## ordered CaAl₁.₅Ga₂.₅ [C222]
PBEsol results
theoretical density: 4.341 g/cc
mean distance to the closest neighbouring atom: 2.660 angstrom
lattice parameter a: 5.990 angstrom
b: 10.88 angstrom
c: 5.985 angstrom
average distance from Al to its 4 nearest neighbors: 2.588 angstrom

## BaSr₃Mg₂Si₄O₁₄ [Cm]
HSE06 results
theoretical density: 3.820 g/cc
mean distance to the closest neighbouring atom: 1.809 angstrom
lattice parameter a: 11.50 angstrom
b: 11.35 angstrom
c: 5.234 angstrom
β (conventional cell): 90.69 deg

## AgCo₄MnTe₅Se₃ [Cm]
r²SCAN results
theoretical density: 6.968 g/cc
mean distance to the closest neighbouring atom: 2.470 angstrom
lattice parameter a: 13.06 angstrom
b: 7.422 angstrom
c: 7.660 angstrom
β (conventional cell): 125.2 deg

## Ti₈CoIr₇Rh₈ [P2]
PBEsol results
theoretical density: 12.87 g/cc
mean distance to the closest neighbouring atom: 2.622 angstrom
lattice parameter a: 5.325 angstrom
b: 7.695 angstrom
c: 8.514 angstrom
β (conventional cell): 105.1 deg